HSEsol predicts that ordered K₁.₅Na₁.₅Bi [P3m1] has a calculated bandgap of 0.32 eV.